formula & symmetry & theory & magnetic moment [μB per atom] \\
\hline
FeNi$_{5}$ & #123 & DFT-LDA & 0.9 \\